baddeleyite (ZrO₂), complex formed by Zr-site Sc and a H interstitial, charge -1, spin 1/2, about C1 symmetry, nucleus: Zr with 7 O at 2.13 to 2.26 Å, with the most spin by HSE06 (remark: not checked against measurements; this charge is never the stable one) → quadrupole interaction constant eQV_zz/h for zirconium-91 -28.4 MHz, electric field gradient asymmetry parameter 0.73